first-order quasi-harmonic phonons in HSE06 (with r2SCAN's k-mesh correction) run on PrBO3 (Pnma) finished: HSE06 equilibrium volume at 300 K with phonon contributions = 12.22 Å3/atom, fraction of the positive expansion contribution compensated by NTE modes (mode Grüneisen parameter γi < 0) at 300 K, calculated with HSE06 = 0.00 %